Computed values

We ran DFT (r2SCAN) on BaTe2O7 in C2/c and found that its ΔH$_f$ is -1.55 eV atom⁻¹. We ran r²SCAN+U on CrLi$_2$F$_4$ in C2/m and found that its ΔH$_f$ is -2.94 eV atom⁻¹.